amorphous indium gallium zinc oxide with an atomic ratio of In:Ga:Zn = 3:2:1, Ga atom (bonded to 5 O; 3.89 Å from the defect) at an O vacancy holding one H (charge -1; as H on metal; the missing O was bonded to 1 In, 1 Ga and 1 Zn; nearest metals In at 1.9 Å, Ga at 2.0 Å, Zn at 2.4 Å, In at 2.5 Å and Ga at 3.0 Å) | HSE06 on r²SCAN geometries (remark: such values missed their lab check; a learned potential made the glass; it may ionize in a larger cell; metals trap two of the electrons, and in HSE06 such forms are almost never as stable as charge +1; includes a lasting rearrangement of the glass) | quadrupole interaction constant C_Q of the ⁷¹Ga nucleus -22.8 MHz
F_i in a-In-Ga-O (In:Ga = 1:2), mean value over the sites | DD-PBE0 + transition-state theory with r²SCAN prefactors (remark: a learned potential made the glass; not checked against measurements; a lower hop is often missed; one hop doesn't show how mobile it is) | log10 Γ for the lowest-barrier hop of F to another site, Γ in s⁻¹, q = -1, 100 °C -1.8 | log10 Γ for the lowest-barrier hop of F to another site, Γ in s⁻¹, q = -1, 250 °C 2.5 | log10 Γ for the lowest-barrier hop of F to another site, Γ in s⁻¹, q = -1, 400 °C 4.8
non-crystalline Ga-Zn oxide of metal composition Ga:Zn = 5:1, O atom (bonded to 2 Ga and 1 Zn; 3.27 Å from the defect) at an O vacancy (charge +2; the missing O was bonded to 3 Ga; nearest metals Ga at 2.6 Å, Ga at 2.7 Å, Ga at 2.8 Å, Ga at 3.0 Å and Ga at 3.4 Å) | LAK on r²SCAN geometries (remark: such values missed their lab check; a learned potential made the glass; the sign means little, as η is near 1) | NQCC C_Q for ¹⁷O -5.18 MHz
(101) surface of α-cristobalite SiO2 with 4.9 Q³ silanols per nm², reaction Zr-O-H* + Sn(NMe2)4 → Zr-O-Sn(NMe2)3* + HNMe2 (next cycle's ligand exchange; following O-H* + ZrCl4 → O-ZrCl3* + HCl and then O-ZrCl3* + H2O → O-ZrCl2(OH)* + HCl and then O-ZrCl2(OH)* + H2O → O-ZrCl(OH)2* + HCl and then O-ZrCl(OH)2* + H2O → O-Zr(OH)3* + HCl; the grafted Zr is bonded to one O and one OH of the surface), in-plane supercell area of 1.63 nm² | r²SCAN+rVV10 | TS bond length of the new H-N bond 1.30 Å | TS bond length of the new Sn-O bond 3.46 Å | TS bond length of the scissile O-H bond 1.20 Å | TS bond length of the scissile Sn-N bond 2.14 Å | TS imaginary frequency (lower bound) 535 1/cm
gaseous BCl2(hfac), name: dichloro(hexafluoroacetylacetonato)borane | G0W0@ωB97X-D3(BJ)//ωB97X-D3(BJ) (remark: not checked against measurements) | binding energy of the occupied level numbered 18 from the HOMO, degenerate sets counted once 20.2 eV | binding energy of the occupied level numbered 19 from the HOMO, degenerate sets counted once 21.2 eV | binding energy of the occupied level numbered 20 from the HOMO, degenerate sets counted once 21.3 eV | binding energy of the occupied level numbered 21 from the HOMO, degenerate sets counted once 21.5 eV | binding energy of the occupied level numbered 22 from the HOMO, degenerate sets counted once 22.6 eV | binding energy of the occupied level numbered 23 from the HOMO, degenerate sets counted once 23.3 eV
TaBr5 + SiH(CH3)3 → TaHBr4 + SiBr(CH3)3 (gas-phase ligand exchange) | transition-state theory with Eckart tunneling on PBE0-D3(BJ)//ωB97X-D3(BJ) (remark: not checked against measurements) | common logarithm of the high-pressure limiting rate coefficient in cm³ molecule⁻¹ s⁻¹ at 100 °C -20.4 | common logarithm of the high-pressure limiting rate coefficient in cm³ molecule⁻¹ s⁻¹ at 200 °C -19.3 | common logarithm of the high-pressure limiting rate coefficient in cm³ molecule⁻¹ s⁻¹ at 300 °C -18.5 | common logarithm of the high-pressure limiting rate coefficient in cm³ molecule⁻¹ s⁻¹ at 400 °C -18.0
reaction Co(CH2CHCH2)(CO)3(g) + 2 SiH2I2(g) → CoSi2(s) + 3/2 C2H2(g) + 3 CO(g) + 3 H2(g) + 2 I2(g) | rev-vdW-DF2 (remark: this method missed its lab check, putting depositions too far uphill) | electronic contribution to the reaction energy 6.87 eV | Gibbs free energy of reaction at 200 °C and 1 bar partial pressure of each gas 2.36 eV | Gibbs free energy of reaction at 300 °C and 1 bar partial pressure of each gas 1.54 eV | Gibbs free energy of reaction at 400 °C and 1 bar partial pressure of each gas 0.73 eV
TiO2(001) (anatase, hydroxylated, terminal OH at 4.7 nm⁻²), Ti atom (in C8H25N4Ti; bonded to 4 N, and to O of the surface) of reacted Ti(NMe2)4 (turned into C8H25N4Ti (with H from the slab, on O)), areal coverage of 0.78 per square nanometer | r²SCAN+rVV10 (remark: the real surface's full reconstruction is left out; other products may be lower) | shortest Ti-N bond distance 1.86 Å | longest Ti-N bond distance 2.21 Å | Ti–O(surf) bond length 2.14 Å | vertical offset Δz from the highest non-H atom of the pre-adsorption surface 2.1 Å
an adlayer of atomic O on Al/Cu-terminated η2-CuAl(001) (axes b < c < a), 1.23 nm² cell | RPBE//rev-vdW-DF2 (remark: not checked against measurements; the surface itself rearranges) | average formation energy per adsorbate at a coverage of 8.1 nm⁻², relative to gas-phase O2 -3.53 eV
Mo3Si in Pm-3n, dissolved Mn, rich limits set by the pure elements or spontaneous vacancies, ignoring other compounds | optB86b-vdW on r²SCAN geometries (remark: not checked against measurements) | activation energy for interstitial diffusion at equilibrium under Mo-rich conditions, referenced to the most stable site 5.42 eV | activation energy for interstitial diffusion at equilibrium under Si-rich conditions, referenced to the most stable site 5.62 eV
alpha-AlF3 (01-12), 5-fold coordinated site, reaction Al* + 3 F* + 2 PEt3(g) → Al vacancy + AlF3(PEt3)2(g) at a top Al atom (originally bonded to 5 F), surface area of 1.92 nm² per cell | RPBE//r²SCAN+rVV10 (remark: not checked against measurements) | overall energy of reaction per atom etched 1.69 eV
zinc-blende Si0.5Ge0.5 in F-43m, #216, substitutional Ag impurity at the Si site, an ordered alloy, charge -1, spin 1, about C3v symmetry, nucleus: Si with 4 Ge at 2.37 to 2.41 Å, 3.9 Å from the atom with the most spin, mean of 3 alike | PBEsol on HSE06 geometries (remark: the ground state is unsure; the isotropic part lacks core polarization) | ²⁹Si isotropic hyperfine coupling constant -4.78 MHz | anisotropic HF interaction constant b for ²⁹Si (defined by A∥ = a + 2b) -1.11 MHz
t-PbTiO3(001) (space group P4mm) between Co-terminated CoAl(001) electrodes in short circuit, 16 cation planes thick, ending in TiO2 below and PbO above, CsCl-type CoAl strained to fit the film, abrupt single-domain model, at the top electrode | PBEsol on r²SCAN+rVV10 geometries (remark: the same calculation in r2SCAN+rVV10 missed its lab check; carriers spilled into the film in r2SCAN+rVV10, so barriers and fields reflect a pinned band edge, not the interface; sensitive to spin; includes any change in the interface's bonding) | n-type Schottky barrier for P away from the electrode relative to P toward it 0.73 eV
GaMe3 adsorbed on β-Si3N4(0001) with 6.0 Si-H and 6.0 NH per nm², not dissociated, surface concentration 0.67E14 cm-2 | RPBE-D3//r²SCAN+rVV10 (remark: not checked against measurements) | adsorption energy E_ads (negative = exothermic) -0.65 eV
4H-silicon carbide, interstitial F atom neighboring a substitutional Be impurity at the Si site, 4H polytype, charge -1, C1 symmetry, local vibrational mode: the 2nd highest of 5 | HSE06 at r²SCAN's lattice (remark: may lie within the host's longitudinal optical band) | harmonic wavenumber 983 1/cm
p(2×1)-O/W(110) (0.5 ML, threefold hollow), C atom (in C3H9Si; bonded to 3 H and Si; one of 3 alike) of the adsorbed product of the step SiMe3(NMe2) → SiMe3* + NMe2*, areal coverage of 0.88 per square nanometer | r²SCAN ΔSCF on r²SCAN+rVV10 geometries (remark: its lab check passed, but had no case like this; the product may have lower forms; the hole is probably overscreened in this small cell) | C 1s binding energy (referenced to the Fermi level, calibrated to one measured line) 284.38 eV
surface reaction AlHCl_ads → AlH_ads + Cl_ads on RuAl(110), Al/Ru termination | RPBE//rev-vdW-DF2 (remark: this method puts whole depositions too far uphill) | ΔE of reaction with adsorbates at infinite separation 1.04 eV
iridium dioxide in P4_2/mnm, #136, Hf diffusion by exchange with a vacancy, replacing iridium, with an iridium-site vacancy as its partner | RPBE on r²SCAN geometries (remark: not checked against measurements; a structure wasn't relaxed in its final electronic state; activation energies built on it missed their lab check) | diffusion barrier along [001] 4.13 eV | upper bound on the migration barrier for three-dimensional diffusion 4.14 eV | highest transition-state energy among the impurity hops, referenced to the ground-state impurity–vacancy complex 2.66 eV
one N2 molecule on free-standing monolayer 1H-MoS2 with a vacancy of one Mo and three of its S neighbours (cut from the upper face) | rev-vdW-DF2 on r²SCAN+rVV10 geometries (remark: r2SCAN+rVV10 missed its lab check on the few such cases measured; the defect has reconstructed, with an atom moved to another site; one such state, which may not be the lowest) | energy relative to the free gas when chemisorbed 0.012 eV
interstitially incorporated Ni in amorphous TiSi2O6, mean over the most stable site of each cell | r2SCAN meta-GGA (remark: not checked against measurements; a learned potential made the glass; an electronic state is unsure) | trap level E_t − E_v (+/0) 2.84 eV
hydroxylated monoclinic ZrO2(001) slab carrying 7.5 bridging OH groups per square nanometer, band of the symmetric Mo-O stretch of O bonded to Mo and two Zr (mixed with the skeletal bend at Zr bonded to seven O; skeletal bend at Zr bonded to six O; one mode per cell) at the reacting site after the step O-H* + MoO2Cl2 → O-MoO2Cl* + HCl, in-plane cell area of 1.1 nm² | r²SCAN+rVV10 (remark: not checked against measurements; the product may have lower forms; less sure, as it couples to atoms that were held) | infrared band strength per cell for out-of-plane polarisation 88 km/mol
decomposition of surface-bound CHCHC to surface-bound CHCC and H on Si-terminated ZrSi2(021) (c < a < b) | rev-vdW-DF2 (remark: a much lower path may exist) | C-H bond length in the transition state (breaking bond) 1.38 Å | TS imaginary mode frequency with a frozen slab (absolute value) 783 1/cm | Q_ads^TS (Bader, net) -2.41 e | ZPE correction to E_a,fwd -0.18 eV
Ti2N in P42/mnm, Cr migration by the interstitial mechanism | optB86b-vdW on r²SCAN geometries (remark: not checked against measurements; a lower path may be missing) | diffusion barrier along [001] 0.22 eV | upper bound on the migration barrier for three-dimensional diffusion 2.13 eV | formation energy of the highest transition state for Cr migration, referenced to bulk Cr 4.50 eV
Mo on Hf's site in a stack of monoclinic HfO2(010) between Mo(110) electrodes, in m-HfO2, 10.4 Å from the outermost atomic plane of the electrode at interface 1, coordinated by 7 O, 9.4×10¹³ cm⁻² | r2SCAN meta-GGA (remark: one site in one model; not checked against measurements) | formation energy at the electrode's Fermi level (against bcc Mo and hcp Hf) 5.75 eV
wet-etch step in which HF2⁻ breaks the Ge-Ge bond of Ge(OH)-Ge at a corner of a ten-atom germanium cluster terminated by H (cluster model of the (111) Ge face), in aqueous solution, extra explicit waters: 3, etchant: 1 M, mechanism: associative, path: alternative to the lowest found | PBE0-D3(BJ)/SMD//B3LYP-D4 (remark: this method missed its lab check; rough, as a constrained structure stands in for a saddle; ωB97M-V's barriers for Ge and SiGe are far above those from measured etch rates) | maximum Gibbs energy rise from the reactants or any minimum to a later transition state at 25 °C 133.8 kJ mol⁻¹
the reaction Al(CH3)3* → Al(CH3)2* + CH3* on Ru(10-15) precovered with 2.4 Me-amd per nm², 1.69 nm² cell, Me-amd: N,N'-dimethylacetamidinate | harmonic transition-state theory on RPBE//rev-vdW-DF2 (remark: an adsorbed state may be short-lived; it may split as it lands; the barrier may be far too high, as the path may not begin at the reactant's lowest pose; may be too fast, as any rise to the separated fragments isn't counted; the reactant is unbound in this method, so this means little) | log10 of the rate constant of the forward reaction in s⁻¹ at 200 °C -0.1 | log10 of the rate constant of the forward reaction in s⁻¹ at 300 °C 2.1 | log10 of the rate constant of the forward reaction in s⁻¹ at 400 °C 3.7
interstitial H in amorphous InGaZnO4 of low density (5.24 g/cm³), 168-atom sample no. 6, Fermi level at the conduction band minimum, against ½H2 | HISS (remark: a learned potential made the glass; not checked against measurements) | ΔE_f of the most stable configuration among the sites, q = +1 -0.63 eV
AlOs in Pm-3m, #221, substitutional Ir impurity at the Al site | PBEsol on r²SCAN geometries (remark: not checked against measurements) | Ir impurity formation energy, referenced to bulk Ir and bulk Al 2.06 eV
bilayer of GaSe-type In2SeTe (Te-In-In-Se from the bottom) on GaSe-type In2SeTe (Se-In-In-Te from the bottom) sliding from AbbA BaaB to AbbA CbbC stacking, stacking listed bottom to top, anions in uppercase | rev-vdW-DF2 (remark: not checked against measurements) | fixed lattice constant (a = a_monolayer) 4.183 Å
unsaturated bond on a Si atom bonded to three C atoms, close to the interface of SiO2 on the polar faces of 4H-SiC, model 3, 0.6 Å into the 4H-SiC from interface 1, the Si face, (0001), of 4H-SiC against SiO2, total charge 0, reaction: Si• + HF → Si-F + H | r2SCAN meta-GGA (remark: one path at one site in one model; the released atom ends up bonded, not free; not checked against measurements) | forward activation energy 1.04 eV | back-reaction barrier, E_b,rev 3.74 eV | energy change of the reaction (products minus reactants) -2.70 eV
Ta(CH3O)2(NH2)(a) + H(a) → Ta(CH3O)(NH2)(a) + CH3OH(a) on an ε-TaN(10-11) slab terminated by N atoms | harmonic transition-state theory on r²SCAN+rVV10//rev-vdW-DF2 (remark: the same calculation in rev-vdW-DF2 missed its lab check on barriers; probably too high; only an estimate, as no saddle converged) | log₁₀(k_1/s⁻¹), forward step, per site with θ = 1 for each adsorbed reactant, T = 200 °C -2.7 | log₁₀(k_1/s⁻¹), forward step, per site with θ = 1 for each adsorbed reactant, T = 300 °C 0.5 | log₁₀(k_1/s⁻¹), forward step, per site with θ = 1 for each adsorbed reactant, T = 400 °C 2.7 | 300 °C reverse rate constant per site at unit coverages, log10(k/s⁻¹) 13.1
GaN(0001) at an Cl coverage of 3/4 relative to the outermost Ga atoms, one impact of a neutral 50 eV Ar atom, perpendicular incidence, path 1.42 Å from Cl lying 1.8 Å above the top and 0.16 Å from Ga lying 0.1 Å below the top, slab temperature 0 K | PBEsol molecular dynamics (remark: not checked against measurements; one trajectory, not a mean) | final translational energy E_f of scattered Ar 6.41 eV | kinetic energy of reflected argon normalised to its impact energy (E/E_0) 12.8 %